Computed values

Compound	Case	Functional	Remark	Result
amorphous In-Zn oxide (In:Zn = 5:1)	O atom (bonded to 3 In and 1 Zn; 3.84 Å from the defect) at interstitial H (charge -1; as a hydroxyl; nearest metals Zn at 2.5 Å, In at 2.6 Å, In at 2.8 Å, In at 2.9 Å and In at 2.9 Å)	HSE06 on r2SCAN geometries	such values missed their lab check; a learned potential made the glass; it may ionize in a larger cell; metals trap two of the electrons, and in HSE06 such forms are almost never as stable as charge +1; includes a lasting rearrangement of the glass	NQCC C_Q for ¹⁷O -1.88 MHz
SiF2(ads) on clean Ru(0001)	adsorbed as the whole molecule, 0.99 per square nanometre	r2SCAN+rVV10	-	net Bader charge of the adsorbate 0.22 e; ΔWF on adsorption 0.40 eV
isolated neutral B–Cs atom pair	energy: CM frame, scattering: classical, potential: repulsive part, state: lowest found	scalar-relativistic Hartree-Fock	not checked against measurements	σMT(E = 100 eV) 3.18 Å²; σMT(E = 300 eV) 1.68 Å²
a free-standing (100) film of 8 cation layers cut from tetragonal (P42/nmc) HfO2	indexed on a 3.6 × 3.6 × 5.2 Å cell, at -3% biaxial strain, bare	HSE06 on r2SCAN+rVV10 geometries	not checked against measurements; the film left that phase as it relaxed, and what it became depends on the search	(E_slab − N·E_bulk)/(2A), with E_bulk at the same strain as the slab 0.991 J/m^2; energy difference ΔE relative to the undeformed monoclinic (P21/c) bulk crystal 493.2 meV per cation; absolute value of the vacuum-level discontinuity across the film 0.00 eV
gaseous Ni(C2H4)(CO)	name: carbonyl(ethylene)nickel	binary-encounter-Bethe (BEB) theory on Hartree-Fock orbitals with an ωB97M-V threshold	not checked against measurements; its ionization threshold is unsure; Hartree-Fock's electronic state may differ from DFT's	total electron-impact ionization cross section at 8 eV 0.0671 Å²; total electron-impact ionization cross section at 10 eV 0.258 Å²; total electron-impact ionization cross section at 12 eV 0.607 Å²; total electron-impact ionization cross section at 15 eV 1.40 Å²; total electron-impact ionization cross section at 20 eV 3.12 Å²; total electron-impact ionization cross section at 30 eV 6.31 Å²
product complex for the gas-phase protonolysis reaction IrF6 + HI → IrF5I + HF	quartet state	ωB97X-D3(BJ)	-	d(H–F) for the bond formed by the reaction 0.97 Å; H-F Mayer bond order (bond formed by the reaction) 0.83
the gas-phase dissociative electron attachment e⁻ + InO2 → InO⁻ + O	-	r2SCAN-D4//ωB97X-D3(BJ)	not checked against measurements	0 K thermochemical threshold energy 0.53 eV
amorphous InGaZnO4 (cooled at 270 K/ps)	In atom (bonded to 5 O; to 4 O without the defect; 3.96 Å from the defect) at an O vacancy holding one H (charge +1; as H on metal; the missing O was bonded to 1 In and 3 Zn; nearest metals Zn at 1.9 Å, Zn at 2.3 Å, In at 2.6 Å, Zn at 2.9 Å and Ga at 3.2 Å)	r²SCAN	not checked against measurements; a learned potential made the glass; includes a lasting rearrangement of the glass; without the cell's charged background, about 0.2 eV higher per unit of positive charge; with the core hole its sign may differ	initial-state chemical shift of the In 1s binding energy from its mean in the defect-free film 0.35 eV; initial-state chemical shift of the In 1s XPS binding energy from the same atom's defect-free value 0.14 eV
tetragonal perovskite O3PbTi	W-for-Ti substitution (WTi)	HSE	a less sure level	luminescence band width at 300 K for capture of a hole by the defect with charge +1 0.66 eV
short-circuited NiSi2(111)/AlN(0001)/NiSi2(111) capacitor with a wurtzite film and Si-terminated electrodes	8 cation layers thick, fluorite-structure NiSi2 strained to match the film, single domain with abrupt interfaces	LDA on r2SCAN+rVV10 geometries	not checked against measurements; the electrode is strained by up to 5.8%; an electrode reconstructed	Ez in the film (+z along the out-of-plane polarization) 5.0 MV/cm
gaseous CH2=CF	name: 1-fluorovinyl radical	ωB97M-V//ωB97X-D3(BJ)	-	energy of the optimised anion relative to the vertically formed anion -0.71 eV
gas-phase CBrI3 fragmenting into CI3 and atomic bromine	-	r2SCAN-D4//ωB97X-D3(BJ)	not checked against measurements	dissociation energy at 0 K 1.98 eV
non-crystalline SiO2 carrying 4.1 OH per nm² of surface	C atom (in a molecule with no bond to the surface; bonded to H, N and C; one of 2 alike) of intact adsorbed pyrrole, at a coverage of 0.69/nm²	r2SCAN+rVV10	one small patch, and a learned potential made the glass; the surface is metastable, as it has a lower form	d(C–H) 1.08 Å; d(C–N) 1.36 Å; d_C-C 1.38 Å; height z (z = 0 at the top heavy atom of the adsorbate-free surface) -0.2 Å
H2 adsorbed on Si-terminated CoSi2(111)	-	detailed balance with unit sticking on rev-vdW-DF2	this method missed its lab check on binding energies	log₁₀ of the desorption rate coefficient in s⁻¹ at 200 °C 11.2; log₁₀ of the desorption rate coefficient in s⁻¹ at 300 °C 11.2; log₁₀ of the desorption rate coefficient in s⁻¹ at 400 °C 11.1
wurtzite GaN with Lu on 33.3% of the cation sites	(0001) film at +3% biaxial strain, one quasi-random Ga32Lu16N48 cell	DFT-LDA	not checked against measurements	thickness-extensional coupling factor squared, k_t² 21.2 %
(B, Gd)-codoped w-AlN with B on 8.33% and Gd on 8.33% of cation sites	σ = 0, single SQS configuration, Al40B4Gd4N48	GGA-PBEsol	not checked against measurements	unit-cell parameter a 3.147 Å; c-axis lattice parameter 4.963 Å